Calculated properties

DFT-PBEsol gives Sr2La2CoTe2O12 in R-3 (remark: doubtful: two programs disagree under PBEsol) an atomic volume of 12.9 Å³ per atom.
BEEF-vdW predicts that a (100)-oriented film of TaW<sub>4</sub>Mo<sub>4</sub> (thickness ≈ 10 Å, indices referred to the ordered cell) has a theoretical electronic band gap of 0.00 eV.
DFT-PBEsol predicts that ordered InP<sub>0.5</sub>Sb<sub>0.5</sub> in I-42d has a K<sub>0</sub> of 53 GPa.
DFT (r2SCAN) predicts that yttrium replacing tantalum (Y<sub>Ta</sub>) in Ba<sub>2</sub>LaTaO<sub>6</sub> in R-3 (site fraction 1/4) has a theoretical largest eigenvalue gap in the neighborhood of the Fermi level of 3.704 eV and a theoretical occupied-unoccupied gap of 0.000 eV.